Calculated properties

[LAK on r2SCAN geometries] In-Ga-O in the amorphous phase (In:Ga at. ratio 1:5), In atom (with a share of the trapped electrons; neighbours O at 2.11, 2.13, 2.18, 2.42 and 2.43 Å; nearest metal Ga at 2.63 Å; 3.1 Å from the defect) at interstitial H (charge -1; as a hydroxyl; nearest metals Ga at 2.5 Å, Ga at 2.5 Å, Ga at 2.6 Å, Ga at 2.6 Å and Ga at 2.9 Å) (remark: such values missed their lab check, which had only other elements; a learned potential made the glass; metals trap two of the electrons, and in HSE06 such forms are almost never as stable as charge +1; includes a lasting rearrangement of the glass): ¹¹⁵In NMR quadrupolar coupling parameter C_Q = 365 MHz, EFG asymmetry parameter η = 0.57
[HSE06 on r2SCAN geometries] a-InGaZnO (In:Ga:Zn = 10:1:1), In atom (bonded to 6 O; 3.23 Å from the defect) at an O vacancy with one H 3.6 Å away (charge -1; as H on metal; the missing O was bonded to 3 In and 1 Zn; the metals nearest to the vacant site are In at 1.7 Å, In at 2.0 Å, In at 2.3 Å, In at 3.5 Å and In at 3.9 Å) (remark: such values missed their lab check, which had only other elements; a learned potential made the glass; it may ionize in a larger cell; metals trap two of the electrons, and in HSE06 such forms are almost never as stable as charge +1): ¹¹⁵In NMR quadrupolar coupling parameter C_Q = -191 MHz
[DFT-r2SCAN] a-InGaZnO (In:Ga:Zn = 3:1:1), In atom (bonded to 5 O and 1 H; to 6 O without the defect; 2.00 Å from the defect) at interstitial H (charge -1; as H on metal; nearest metals In at 1.9 Å, In at 2.0 Å, Zn at 2.7 Å, Ga at 2.9 Å and In at 3.4 Å) (remark: such values missed their lab check, which had only other elements; a learned potential made the glass; usually not the lowest form at this charge): ¹¹⁵In NMR quadrupolar coupling parameter C_Q = 187 MHz, EFG asymmetry parameter η = 0.19
[r2SCAN with semicore states] In2O3 (amorphous), In atom (bonded to 6 O at 2.12 to 2.53 Å), quenched sample no. 5, free of defects (remark: such values missed their lab check, which had only other elements; a learned potential made the glass): ¹¹⁵In NMR quadrupolar coupling parameter C_Q = -165 MHz
[DFT-r2SCAN] In-Zn-O in the amorphous phase (In:Zn at. ratio 1:1), In atom (bonded to 6 O; 2.79 Å from the defect) at interstitial H (charge -1; as a hydroxyl; nearest metals Zn at 2.5 Å, Zn at 2.7 Å, In at 2.8 Å, In at 2.8 Å and In at 3.0 Å) (remark: such values missed their lab check, which had only other elements; a learned potential made the glass; it may ionize in a larger cell; metals trap two of the electrons, and in HSE06 such forms are almost never as stable as charge +1): ¹¹⁵In NMR quadrupolar coupling parameter C_Q = 171 MHz, EFG asymmetry parameter η = 0.19
[r2SCAN with semicore states] In-Zn-O in the amorphous phase (In:Zn at. ratio 5:1), In atom (bonded to 6 O at 2.15 to 2.33 Å), quenched sample no. 6, free of defects (remark: such values missed their lab check, which had only other elements; a learned potential made the glass): ¹¹⁵In NMR quadrupolar coupling parameter C_Q = 100 MHz
[HSE06 on r2SCAN geometries] amorphous In-Ga-Zn oxide (In:Ga:Zn = 2:1:1), In atom (bonded to 6 O; 3.47 Å from the defect) at an O vacancy holding two H (charge 0; as two H on metals; the missing O was bonded to 1 In, 2 Ga and 1 Zn; nearest metals Ga at 1.7 Å, Zn at 1.8 Å, In at 2.2 Å, Ga at 3.1 Å and In at 3.7 Å) (remark: such values missed their lab check, which had only other elements; a learned potential made the glass): ¹¹⁵In NMR quadrupolar coupling parameter C_Q = 206 MHz
[LAK on r2SCAN geometries] In-Ga-O in the amorphous phase (In:Ga at. ratio 3:1), In atom (bonded to 5 O and 1 H; to 7 O without the defect; 2.28 Å from the defect) at an O vacancy holding one H (charge +1; as H on metal; the missing O was bonded to 4 In; nearest metals In at 1.9 Å, In at 2.3 Å, In at 2.6 Å, In at 2.8 Å and In at 3.3 Å) (remark: such values missed their lab check, which had only other elements; a learned potential made the glass): ¹¹⁵In NMR quadrupolar coupling parameter C_Q = -126 MHz
[DFT-r2SCAN] a-InGaZnO (In:Ga:Zn = 5:1:3), In atom (bonded to 6 O; 2.06 Å from the defect) at an O vacancy (charge +2; the missing O was bonded to 2 In and 2 Zn; nearest metals In at 2.1 Å, Zn at 2.2 Å, In at 2.6 Å, Zn at 2.8 Å and In at 3.4 Å) (remark: such values missed their lab check, which had only other elements; a learned potential made the glass): ¹¹⁵In NMR quadrupolar coupling parameter C_Q = -81 MHz, EFG asymmetry parameter η = 0.73
[HSE06 on r2SCAN geometries] In-Zn-O in the amorphous phase (In:Zn at. ratio 2:1), In atom (with a share of the trapped electrons; neighbours O at 2.20, 2.22, 2.23 and 2.40 Å; nearest metal In at 2.94 Å; 3.37 Å from the defect) at interstitial H (charge -1; as a hydroxyl; nearest metals In at 2.4 Å, In at 2.7 Å, In at 2.7 Å, In at 3.3 Å and In at 3.4 Å) (remark: such values missed their lab check, which had only other elements; a learned potential made the glass; it may ionize in a larger cell; metals trap two of the electrons, and in HSE06 such forms are almost never as stable as charge +1): ¹¹⁵In NMR quadrupolar coupling parameter C_Q = 231 MHz, EFG asymmetry parameter η = 0.43
[HSE06 on r2SCAN geometries] a-InGaZnO (In:Ga:Zn = 3:2:1), In atom (bonded to 5 O; 2.45 Å from the defect) at interstitial H (charge +1; as a hydroxyl; nearest metals Zn at 2.3 Å, In at 2.4 Å, In at 2.6 Å, In at 2.7 Å and In at 3.5 Å) (remark: such values missed their lab check, which had only other elements; a learned potential made the glass): ¹¹⁵In NMR quadrupolar coupling parameter C_Q = 165 MHz
[HSE06 on r2SCAN geometries] amorphous In-Ga oxide (In:Ga = 2:1), In atom (with a share of the trapped electrons; neighbours O at 2.18, 2.24, 2.25 and 2.36 Å; nearest metal In at 3.08 Å; 1.6 Å from the defect) at an O vacancy holding one H (charge -1; as H on metal; the missing O was bonded to 2 In and 2 Ga; nearest metals In at 1.6 Å, In at 2.0 Å, Ga at 2.2 Å, Ga at 3.0 Å and Ga at 3.3 Å) (remark: such values missed their lab check, which had only other elements; a learned potential made the glass; it may ionize in a larger cell; metals trap two of the electrons, and in HSE06 such forms are almost never as stable as charge +1; includes a lasting rearrangement of the glass): ¹¹⁵In NMR quadrupolar coupling parameter C_Q = -169 MHz, EFG asymmetry parameter η = 0.55
[HSE06 on r2SCAN geometries] a-InGaZnO (In:Ga:Zn = 5:1:6), In atom (bonded to 6 O; 2.87 Å from the defect) at interstitial H (charge +1; as a hydroxyl; nearest metals Zn at 2.4 Å, Zn at 2.4 Å, In at 2.6 Å, Ga at 2.7 Å and In at 2.9 Å) (remark: such values missed their lab check, which had only other elements; a learned potential made the glass): ¹¹⁵In NMR quadrupolar coupling parameter C_Q = -102 MHz
[HSE06 on r2SCAN geometries] amorphous In-Ga-Zn oxide (In:Ga:Zn = 2:3:1), In atom (bonded to 5 O; 3.92 Å from the defect) at an O vacancy holding one H (charge -1; as H on metal; the missing O was bonded to 2 In, 1 Ga and 1 Zn; nearest metals In at 1.7 Å, Zn at 2.2 Å, Ga at 2.3 Å, In at 3.1 Å and Ga at 3.4 Å) (remark: such values missed their lab check, which had only other elements; a learned potential made the glass; it may ionize in a larger cell; metals trap two of the electrons, and in HSE06 such forms are almost never as stable as charge +1): ¹¹⁵In NMR quadrupolar coupling parameter C_Q = 189 MHz
[DFT-r2SCAN] amorphous In-Ga oxide (In:Ga = 1:1), In atom (bonded to 5 O; to 6 O without the defect; 3.68 Å from the defect) at interstitial H (charge -1; as a hydroxyl; nearest metals In at 2.4 Å, Ga at 2.4 Å, Ga at 2.5 Å, Ga at 2.8 Å and Ga at 3.1 Å) (remark: such values missed their lab check, which had only other elements; a learned potential made the glass; it may ionize in a larger cell; metals trap two of the electrons, and in HSE06 such forms are almost never as stable as charge +1): ¹¹⁵In NMR quadrupolar coupling parameter C_Q = -249 MHz, EFG asymmetry parameter η = 0.54
[DFT-r2SCAN] In-Zn-O in the amorphous phase (In:Zn at. ratio 1:5), In atom (bonded to 5 O; 3.85 Å from the defect) at an O vacancy holding one H (charge -1; as H on metal; the missing O was bonded to 1 In and 3 Zn; nearest metals Zn at 1.9 Å, Zn at 2.0 Å, Zn at 2.1 Å, In at 2.6 Å and Zn at 3.1 Å) (remark: such values missed their lab check, which had only other elements; a learned potential made the glass; metals trap two of the electrons, and in HSE06 such forms are almost never as stable as charge +1): ¹¹⁵In NMR quadrupolar coupling parameter C_Q = -41 MHz, EFG asymmetry parameter η = 0.41
[LAK on r2SCAN geometries] a-InGaZnO (In:Ga:Zn = 2:1:3), In atom (bonded to 6 O; 2.41 Å from the defect) at an O vacancy (charge +2; the missing O was bonded to 3 In and 1 Zn; nearest metals In at 2.1 Å, In at 2.4 Å, In at 2.7 Å, Zn at 2.8 Å and Zn at 3.4 Å) (remark: such values missed their lab check, which had only other elements; a learned potential made the glass; includes a lasting rearrangement of the glass): ¹¹⁵In NMR quadrupolar coupling parameter C_Q = -165 MHz
[LAK on r2SCAN geometries] amorphous In-Ga-Zn oxide (In:Ga:Zn = 4:1:1), In atom (bonded to 5 O; 3.78 Å from the defect) at interstitial H (charge -1; as H on metal; nearest metals Ga at 1.6 Å, In at 2.0 Å, In at 3.1 Å, In at 3.3 Å and In at 3.4 Å) (remark: such values missed their lab check, which had only other elements; a learned potential made the glass; usually not the lowest form at this charge; includes a lasting rearrangement of the glass): ¹¹⁵In NMR quadrupolar coupling parameter C_Q = -171 MHz
[r2SCAN with semicore states] a-InGaZnO (In:Ga:Zn = 2:1:2), In atom (bonded to 7 O at 2.13 to 2.58 Å), quenched sample no. 5, free of defects (remark: such values missed their lab check, which had only other elements; a learned potential made the glass): ¹¹⁵In NMR quadrupolar coupling parameter C_Q = -108 MHz
[LAK on r2SCAN geometries] amorphous In-Ga-Zn oxide (In:Ga:Zn = 1:4:1), In atom (bonded to 5 O at 2.04 to 2.44 Å), defect-free, quenched sample 6 (remark: such values missed their lab check, which had only other elements; a learned potential made the glass): ¹¹⁵In NMR quadrupolar coupling parameter C_Q = -280 MHz